With PET-MAD-S 1.6 (machine-learned potential), we obtain for the (0001) surface of ordered W$_{0.6}$Mo$_{0.4}$ (space group R-3m) (film thickness 13.6 Å) an E$_{surf}$ of 3.71 J/m2.

With GGA-PBEsol, we obtain for the (100) surface of CrCuSr$_{2}$O$_{3}$S (space group P4/nmm) (film thickness 9.7 Å) an ionization energy of 2.53 eV.